{"formula": "nitrided SiO2 on 4H-SiC(11-20)", "case": "Si atom (bonded to 1 O at 1.61 Å, 2 N at 1.72 to 1.87 Å and 1 C at 1.86 Å; 2.0 Å from the defect's centre; 0.7 Å into the 4H-SiC from the interface) at interstitial H (charge +1; 1.9 Å into the 4H-SiC from the interface) in a stack", "xc": "PBEsol ΔSCF on HSE06 geometries", "remark": "atoms' shifts narrowly missed their lab check; one small model of the interface; the frozen core made Si's shifts 12% too large in test molecules", "Si 2p BE shift vs. the same atom without the defect [eV]": 1.05, "ΔEB^initial(Si 2p) vs. the same atom without the defect [eV]": 1.09, "final-state (screening) contribution to the Si 2p binding energy shift relative to the same atom in the defect-free structure [eV]": -0.04}
{"formula": "2-atom Bi cluster on hydroxylated monoclinic HfO2(-111), with 2.3 terminal OH and 2.3 bridging OH per nm²", "case": "unreacted with the surface", "xc": "r2SCAN+rVV10", "remark": "this method missed its lab check", "relative energy of the upright or heaped isomer with respect to the flat-lying isomer [eV]": 0.55}
{"formula": "Pd2Al3", "sg": "#164", "case": "freestanding 1.03 nm (0001) film, 10 atomic layers thick, Al surface and Pd subsurface layers on each side, 1.02 Å apart before relaxation", "xc": "PBEsol + non-self-consistent spin-orbit coupling on rescaled r2SCAN geometries", "Fermi-level DOS per atom [states/(eV atom)]": 0.198}
{"formula": "clean m-ZrO2(001)", "case": "surface O atom (bonded to H and 2 Zr; 0.2 Å below the adsorbate-free surface's top heavy atom) beside reacted EtSH (split into C2H5S (on Zr) and H (on O)), surface coverage 0.93 nm⁻²", "xc": "r2SCAN on r2SCAN+rVV10 geometries", "remark": "the surface is metastable, as it has a lower form; other products may be lower", "ground-state partial charge on O from Bader analysis [e]": -1.35, "final-state partial charge on O from Bader analysis, including the charge of the core hole [e]": -0.85}
{"formula": "gaseous NbF2Cl", "case": "name: chlorodifluoroniobium", "xc": "binary-encounter-Bethe (BEB) theory on G0W0 levels//ωB97X-D3(BJ)", "remark": "not checked against measurements", "total electron impact ionisation cross-section at 70 eV [Å²]": 10.3, "total electron impact ionisation cross-section at 100 eV [Å²]": 10.3, "total electron impact ionisation cross-section at 200 eV [Å²]": 8.62, "total electron impact ionisation cross-section at 500 eV [Å²]": 5.30, "total electron impact ionisation cross-section at 1000 eV [Å²]": 3.28}
{"formula": "α-quartz SiO2(0001) with a geminal silanol density of 9.7 nm⁻²", "case": "band of the Si-O stretch of OH bonded to Si (the lower in wavenumber of 2 such; one mode per cell) at the reacting site after the step O-H* + SiMe3(NMe2) → O-SiMe3* + HNMe2, cell area 1.4 nm²", "xc": "r2SCAN+rVV10", "remark": "such values missed their lab check in r2SCAN+rVV10; the product may have lower forms; less sure, as it couples to atoms that were held", "ω_harm [cm-1]": 953, "harmonic wavenumber ν̃ of the deuterated analogue (D instead of H) [cm-1]": 953}
{"formula": "amorphous Ga-Zn oxide (Ga:Zn = 1:1)", "case": "O atom (bonded to 2 Ga and 1 Zn; 2.61 Å from the defect) at an O vacancy (charge 0; the missing O was bonded to 2 Ga and 1 Zn; nearest metals Ga at 1.2 Å, Ga at 1.7 Å, Zn at 2.7 Å, Ga at 3.1 Å and Zn at 3.3 Å)", "xc": "LAK on r2SCAN geometries", "remark": "such values missed their lab check; a learned potential made the glass", "C_Q(¹⁷O) [MHz]": 3.85}
{"formula": "gaseous Hf(vinyl)Cl3", "case": "name: trichloro(vinyl)hafnium", "xc": "G0W0@ωB97X-D3(BJ)//ωB97X-D3(BJ)", "remark": "not checked against measurements", "binding energy of occupied level 7, counted from the highest, with levels of like energy grouped [eV]": 13.9, "binding energy of occupied level 8, counted from the highest, with levels of like energy grouped [eV]": 14.5, "binding energy of occupied level 9, counted from the highest, with levels of like energy grouped [eV]": 16.1, "binding energy of occupied level 10, counted from the highest, with levels of like energy grouped [eV]": 19.2, "binding energy of occupied level 11, counted from the highest, with levels of like energy grouped [eV]": 24.5, "binding energy of occupied level 12, counted from the highest, with levels of like energy grouped [eV]": 24.8}
{"formula": "the aqueous cleavage of the Si-O bond of Si(OSiH3)(OH)2-OSiH3 (a cluster model of SiO2) by OH⁻", "case": "6 further explicit waters, etchant at 1 mol/L, associative path", "xc": "ωB97M-V/SMD//B3LYP-D4", "remark": "this method missed its lab check", "ΔG of the reactant complex vs. separated reactants (25 °C) [kJ/mol]": -25.3, "activation free energy ΔG‡ from the isolated reactants to TS1 at 25 °C (H transfer with formation of the Si-O bond) [kJ/mol]": 40.5, "Gibbs energy of the addition intermediate at 25 °C measured from the isolated reactants [kJ/mol]": -0.2, "ΔG of TS2 vs. separated reactants (Si–O cleavage, 25 °C) [kJ/mol]": 24.8, "Gibbs energy ΔG of the post-reactive complex relative to the reactants at infinite separation (25 °C) [kJ/mol]": -15.7}
{"formula": "cassiterite (SnO2)", "case": "In(Sn)-N(O) complex, ground-state structure at each charge state q", "xc": "r²SCAN", "remark": "not checked against measurements", "defect relaxation volume in charge state +3 at EF = E_VBM [Å3]": 10.8, "trace of the relaxation volume tensor for q = +3, EF at the CBM [Å3]": 36.5}
{"formula": "amorphous In-Ga-Zn oxide (In:Ga:Zn = 3:2:1)", "case": "O atom (bonded to 4 In and 1 Zn; 3.05 Å from the defect) at an O vacancy holding one H (charge -1; as H on metal; the missing O was bonded to 2 In, 1 Ga and 1 Zn; nearest metals Zn at 1.8 Å, Ga at 2.0 Å, In at 2.2 Å, In at 2.6 Å and In at 3.3 Å)", "xc": "r²SCAN", "remark": "such values missed their lab check; a learned potential made the glass; it may ionize in a larger cell; metals trap two of the electrons, and in HSE06 such forms are almost never as stable as charge +1; includes a lasting rearrangement of the glass", "C_Q(¹⁷O) [MHz]": -2.14, "EFG asymmetry parameter η": 0.40}
{"formula": "underdense amorphous InGaZnO4 of density 5.24 g/cm³", "case": "In atom (bonded to 6 O; 3.45 Å from the defect) at an O vacancy with one H 2.5 Å away (charge -1; as H on metal; the missing O was bonded to 2 In and 2 Zn; the metals nearest to the vacant site are In at 1.7 Å, Zn at 1.8 Å, In at 2.1 Å, Zn at 2.3 Å and Ga at 3.4 Å)", "xc": "r²SCAN", "remark": "such values missed their lab check, which had only other elements; a learned potential made the glass; it may ionize in a larger cell; metals trap two of the electrons, and in HSE06 such forms are almost never as stable as charge +1; the sign means little, as η is near 1", "indium-115 quadrupolar coupling C_Q [MHz]": 100, "EFG asymmetry parameter η": 0.95}
{"formula": "Co", "sg": "#225", "case": "S bound to a monovacancy, FM, S coordinated by 12 Co", "xc": "PBEsol on rescaled RPBE geometries", "remark": "not checked against measurements", "interstitial S–vacancy binding energy without zero-point correction (positive = attractive) [eV]": 3.29}
{"formula": "gaseous YEt2(NH2)⁻", "case": "doublet, rearranged, anion of: amidodiethylyttrium", "xc": "ωB97X-D3(BJ)", "d_min(Y–C) [Å]": 2.402, "interatomic distance d(Y-N) [Å]": 2.182}
{"formula": "amorphous In-Ga-Zn oxide (In:Ga:Zn = 5:1:3)", "case": "O atom (bonded to 3 In; to 4 In without the defect; 3.39 Å from the defect) at interstitial H (charge +1; as a hydroxyl; nearest metals Ga at 2.3 Å, In at 2.5 Å, Ga at 2.8 Å, In at 2.9 Å and Zn at 3.0 Å)", "xc": "r²SCAN", "remark": "such values missed their lab check; a learned potential made the glass; includes a lasting rearrangement of the glass", "C_Q(¹⁷O) [MHz]": 4.41, "EFG asymmetry parameter η": 0.48}
{"formula": "TiTaN2", "sg": "I41/amd", "case": "interstitial Re, an ordered alloy", "xc": "optB86b-vdW on r2SCAN geometries", "remark": "not checked against measurements", "Re defect formation energy (reference: elemental bulk Re) [eV]": 9.10}
{"formula": "6L WSe2 with layer sequence AbA–BcB–AbA–CaC–AbA–BcB (bottom to top)", "case": "anion positions in capital letters, lowest atomic plane first", "xc": "r2SCAN+rVV10", "remark": "not checked against measurements", "calculated band gap [eV]": 1.22}
{"formula": "SiHCl3 adsorbed on the Si-terminated (011) surface of MnP-type RhSi (axes b < a < c) with 12.6 Si per nm² adsorbed beforehand", "case": "surface cell area 1.58 nm²", "xc": "rev-vdW-DF2", "remark": "this method missed its lab check on clean surfaces; the search may have missed a lower arrangement of the layer; it binds differently on the clean surface", "weakening of adsorption relative to the clean surface (positive if weaker) [eV]": 0.05}
{"formula": "atomic chlorine on the aluminum/rhodium-terminated RhAl(110) surface precovered with iodine at 4.9 atoms/nm²", "case": "surface cell area 1.01 nm²", "xc": "rev-vdW-DF2", "smallest bond length between Cl of the adsorbate and Al of the surface [Å]": 2.31, "smallest bond length between Cl of the adsorbate and Rh of the surface [Å]": 2.58}
{"formula": "bare Re(0001) surface", "case": "ordered monolayer of the amine C8H19N (R-NH2 → RNH2*, R = octyl), molecules packed at 5.08 per nm², 1 to a cell", "xc": "r2SCAN+rVV10 on rev-vdW-DF2 geometries", "remark": "this kind of calculation missed its lab check; such changes were mostly too negative", "coating-induced work function change [eV]": -3.21}
{"formula": "tetragonal ZrO2 (P42/nmc) with cation sites 6.25% occupied by La and O sites 1.56% vacant for compensation and 3.12% vacant uncompensated", "case": "σ = 0, single SQS configuration, Zr30La2O61", "xc": "HSE06 on r2SCAN+rVV10 geometries", "remark": "the same calculation in r2SCAN+rVV10 missed its lab check", "relative energy (polar Pca2_1 phase = 0) [meV per formula unit]": -12.8}
{"formula": "Si3N4 (amorphous, surface NH2: 4.3 nm⁻², surface NH: 4.3 nm⁻²)", "case": "etch step (*N)2(*NH)Si(NH2) + HF(g) → (*N)(*NH)SiF(NH2) + *NH (HF breaking the Si-N back bond (to *N)), initial coordination shell of the reacting Si: 4 N at 1.71, 1.71, 1.81 and 1.85 Å, scissile bond 1.85 Å, supercell area 1.16 nm²", "xc": "rev-vdW-DF2//r2SCAN+rVV10", "remark": "not checked against measurements; one patch of a glass that a learned potential made; one site of one small amorphous model; the surface is metastable, as it has a lower form", "E_ads of the reactant (negative if bound) [eV]": -0.89}
{"formula": "WC", "sg": "#187", "case": "WC-type crystal, [2-1-10] shear loading on (0001), cell otherwise free to relax", "xc": "r²SCAN", "remark": "past the first instability in r2SCAN", "minimum W–C distance at maximum stress among atoms that are neighbors in the unstrained crystal [Å]": 2.06, "largest separation of initially neighbouring tungsten and carbon atoms at the highest stress reached [Å]": 2.51}
{"formula": "the reaction AlH(CH3)2* → Al(CH3)2* + H* on Al-terminated γ-TiAl(110) precovered with 7.3 I per nm²", "case": "1.37 nm² cell", "xc": "rev-vdW-DF2", "remark": "this method missed its lab check on clean surfaces' barriers; the layer has a lower arrangement that the search missed; the surface itself rearranges; counts from the reactant's rearranged layer; the search may have missed a lower arrangement of the layer; may include a further rebuilding of the surface; the barrier may be too low, as DFT didn't follow the whole path; any barrier to entering the layer is left out", "ETS − E(gas-phase reactant) [eV]": -0.68}